Simulation summary

Zn2SeTe (space group #8), (010) facet, 10.4 Å thick by HISS -> electron affinity χ 3.26 eV
RhPt2Al3 (space group #123) by PET-OMAD-S (machine-learned potential) (remark: without LO-TO splitting) -> highest-frequency Γ mode without LO–TO splitting 344 1/cm
SrZn2Sb2O8 (space group #147) by optB88-vdW -> CBM effective mass 0.38 m_0
BaLaPd2As2 (space group #164), neutral O at an interstitial site, simulation box of 24 atoms by HSE -> electronic density of states near the Fermi level (within about 0.4 eV) 0.235 states/eV per atom